{"compound": "Ta2Nb2Ru", "space_group": "I4/mmm", "system": "(001) surface, 16.3 Å film", "method": "HSE06 hybrid DFT", "remark": "doubtful: it includes the strain energy of another functional's geometry", "E_surf [J m-2]": 3.5}
{"compound": "(0 0 1)-oriented alpha-cristobalite GeO2 surface", "system": "10.8 Å film", "method": "MACE-MPA-0+D3(BJ) (machine-learned potential)", "E_surf [J m-2]": 1.5}
{"compound": "TiNbMo4", "space_group": "Cmmm", "system": "(100) surface, 8.9 Å film", "method": "r2SCAN meta-GGA", "E_surf [J m-2]": 2.8}
{"compound": "(1 0 0)-oriented Cr2NiB2 surface", "space_group": "Immm", "system": "10.6 Å film", "method": "MACE-MPA-0 (machine-learned potential)", "E_surf [J m-2]": 3.5}
{"compound": "(0 1 0)-oriented CaIr2B2 surface", "space_group": "Fddd", "system": "4.6 Å film", "method": "HSE06 hybrid DFT", "remark": "doubtful: it includes the strain energy of another functional's geometry", "E_surf [J m-2]": 2.0}
{"compound": "Rh2Zn4GeSi", "space_group": "P-6m2", "system": "(11-20) surface, 6.1 Å film", "method": "PET-OMat-S (machine-learned potential)", "remark": "doubtful: the cells may differ in a second way, such as a distortion that only some of them made, so their differences needn't come from the stated change", "E_surf [J m-2]": 1.1}
{"compound": "(11-20)-oriented MgBe2P2 surface", "space_group": "P-3m1", "system": "5.4 Å film", "method": "WC", "remark": "doubtful: it includes the strain energy of another functional's geometry", "E_surf [J m-2]": 1.2}
{"compound": "(0 1 0)-oriented Zr2Ru3PdSi3 surface", "space_group": "Amm2", "system": "21.7 Å film", "method": "optPBE-vdW", "remark": "doubtful: it includes the strain energy of another functional's geometry", "E_surf [J m-2]": 2.3}
{"compound": "(1 0 1)-oriented Cu2SiSe4 surface", "space_group": "I-42m", "system": "4.7 Å film", "method": "vdW-DF3-opt1", "remark": "doubtful: it includes the strain energy of another functional's geometry", "E_surf [J m-2]": 0.4}
{"compound": "(11-20)-oriented AuAg4In surface", "space_group": "P3m1", "system": "8.9 Å film", "method": "DFT (PBEsol)", "E_surf [J m-2]": 0.9}
{"compound": "HfTi3Cu2", "space_group": "P4mm", "system": "(110) surface, 8.4 Å film", "method": "r2SCAN+SOC", "remark": "doubtful: it includes the strain energy of another functional's geometry", "E_surf [J m-2]": 2.1}
{"compound": "(1 1 0)-oriented Heusler TiPd2Al surface", "space_group": "Fm-3m", "system": "10.9 Å film", "method": "r2SCAN meta-GGA", "E_surf [J m-2]": 1.6}
{"compound": "(0 1 0)-oriented Rh4NiZn surface", "space_group": "C2/m", "system": "11.8 Å film", "method": "r2SCAN+rVV10", "E_surf [J m-2]": 3.0}
{"compound": "(1 0 0)-oriented BaGa surface", "space_group": "I4/mmm", "system": "3.7 Å film", "method": "r2SCAN meta-GGA", "E_surf [J m-2]": 0.7}
{"compound": "(11-20)-oriented RuNi2Cu surface", "space_group": "R3m", "system": "7.7 Å film", "method": "DFT (PBEsol)", "E_surf [J m-2]": 2.6}
{"compound": "InSn3", "space_group": "P63/mmc", "system": "(0001) surface, 10.9 Å film", "method": "DFT (PBEsol)", "E_surf [J m-2]": 0.4}
{"compound": "(1 0 0)-oriented CsRh2As2 surface", "space_group": "I4/mmm", "system": "8.0 Å film", "method": "PET-OMat-S (machine-learned potential)", "E_surf [J m-2]": 0.7}
{"compound": "(0 0 1)-oriented Ti4In2C surface", "space_group": "I41/amd", "system": "6.4 Å film", "method": "PET-OMat-S (machine-learned potential)", "E_surf [J m-2]": 0.9}
{"compound": "(0 1 0)-oriented SrCa5Se6 surface", "space_group": "C2/m", "system": "6.3 Å film", "method": "PET-OMat-S+D3(BJ) (machine-learned potential)", "E_surf [J m-2]": 1.1}
{"compound": "RbO4I", "space_group": "I41/a", "system": "(001) surface, 12.9 Å film", "method": "r2SCAN meta-GGA", "E_surf [J m-2]": 0.2}
{"compound": "(0 0 1)-oriented ZrCo4Ge6 surface", "space_group": "I-42m", "system": "8.5 Å film", "method": "r2SCAN meta-GGA", "E_surf [J m-2]": 1.3}
{"compound": "(11-20)-oriented Na2SrO2 surface", "space_group": "P-3m1", "system": "5.6 Å film", "method": "DFT-LDA", "remark": "doubtful: it includes the strain energy of another functional's geometry", "E_surf [J m-2]": 1.2}
{"compound": "YbAuIn", "space_group": "P-62m", "system": "(10-10) surface, 20.2 Å film", "method": "DFT (PBEsol)", "E_surf [J m-2]": 1.1}
{"compound": "(1 0 0)-oriented Rb2SiH5F surface", "space_group": "I4mm", "system": "8.6 Å film", "method": "r2SCAN meta-GGA", "E_surf [J m-2]": 0.2}
{"compound": "(1 1 0)-oriented TaNbMoCr surface", "space_group": "F-43m", "system": "8.9 Å film", "method": "rMS-RPBEl", "remark": "doubtful: it includes the strain energy of another functional's geometry", "E_surf [J m-2]": 2.7}
{"compound": "Cu2HgGeS3Se", "space_group": "Cm", "system": "(010) surface, 3.9 Å film", "method": "r2SCAN meta-GGA", "E_surf [J m-2]": 0.4}
{"compound": "(1 1 0)-oriented Ba2CuZn surface", "space_group": "Amm2", "system": "9.8 Å film", "method": "r2SCAN meta-GGA", "E_surf [J m-2]": 0.5}
{"compound": "Sc2PBi", "space_group": "R3m", "system": "(11-20) surface, 5.6 Å film", "method": "DFT (PBEsol)", "E_surf [J m-2]": 1.2}
{"compound": "Hf4InSn", "space_group": "P4/mcc", "system": "(101) surface, 4.3 Å film", "method": "r2SCAN meta-GGA", "E_surf [J m-2]": 1.5}
{"compound": "(11-20)-oriented MnIr3 surface", "space_group": "P-6m2", "system": "4.0 Å film", "method": "DFT (PBEsol)", "E_surf [J m-2]": 3.4}
{"compound": "(0 0 1)-oriented ordered LiTe0.5S1.5 surface", "space_group": "P21/c", "system": "7.7 Å film", "method": "rMS-RPBEl", "remark": "doubtful: it includes the strain energy of another functional's geometry", "E_surf [J m-2]": 0.1}
{"compound": "(0 0 1)-oriented BaAs2P surface", "space_group": "C2/m", "system": "9.0 Å film", "method": "r2SCAN meta-GGA", "E_surf [J m-2]": 0.6}